DFT results

r2SCAN + T-matrix and Boltzmann transport predicts that a carbon interstitial in B1 MgO (charge +4, no free-carrier scattering, 1e20 defects/cm³, 300 K, relaxation-time approximation) (remark: this method missed its lab check on dopants that give free carriers; the defect's scattering is probably a little low) has a phonon frequency at 50% cumulative lattice thermal conductivity of 5.0 THz and a Λph at 50% cumulative κph of 29 nm.

PBEsol (partly with r2SCAN force constants) + T-matrix and Boltzmann transport gives a nitrogen interstitial in bromellite (BeO) (charge -1, no free-carrier scattering, 1e20 defects/cm³, 300 K, relaxation-time approximation) (remark: the same calculation in r2SCAN missed its lab check on dopants that give free carriers; the defect's scattering is probably a little low) a phonon frequency at 50% cumulative lattice thermal conductivity of 8.5 THz and a Λph at 50% cumulative κph of 41 nm.

r2SCAN + T-matrix and Boltzmann transport predicts that silicon-site iridium in zinc-blende GeSi (ordered model, charge +1, no free-carrier scattering, 1e20 defects/cm³, 300 K, relaxation-time approximation) (remark: this method missed its lab check on dopants that give free carriers; the real, disordered material conducts heat much less well) has a phonon frequency at 50% cumulative lattice thermal conductivity of 1.7 THz and a Λph at 50% cumulative κph of 110 nm.

HSE06 (partly with r2SCAN force constants) + T-matrix and Boltzmann transport gives a magnesium interstitial in zinc-blende InAs (F4̄3m) (charge +2, no free-carrier scattering, 1e20 defects/cm³, 300 K, relaxation-time approximation) (remark: the same calculation in r2SCAN missed its lab check on dopants that give free carriers; the defect's scattering is probably a little low) a phonon frequency at 50% cumulative lattice thermal conductivity of 0.98 THz and a Λph at 50% cumulative κph of 520 nm.